Computed values

r2SCAN predicts that the perfect screw dislocation in AlAs [F-43m] (Burgers vector 1/2⟨110⟩, line along ⟨110⟩, core structure: shuffle set, in the middle of a six-membered ring, dipole array with cores 20 Å apart) (remark: this method missed its lab check; the lowest core is split in two, so its energy depends on the cell; the structures' cores lie at unlike spacings) has an E_core − E_core(lowest structure in r2SCAN) of 0.019 eV/Å.